Simulation summary

Compound & Symmetry & System & Method & Remark & Result \\
\hline
InAl$_3$P$_4$ & P$\bar{4}$3m & substitutional I impurity at the P site, an ordered alloy, with the pure elements as reservoirs & HSE06 & not checked against measurements & formation energy for E$_F$ in the middle of the band gap 1.87 eV; most stable charge state with the Fermi level at midgap 2 e; formation energy at the VBM for charge state +2 -0.53 eV; formation energy at the VBM for charge state +1 1.42 eV; formation energy at the VBM for charge state 0 3.41 eV \\
Mg3CdTe4 & P-43m & Mn on Mg's site, an ordered alloy, with the pure elements as reservoirs & r2SCAN+rVV10 with HSE06 band edges & not checked against measurements & formation energy for E$_F$ in the middle of the band gap 0.90 eV; most stable charge state with the Fermi level at midgap 0.00 e \\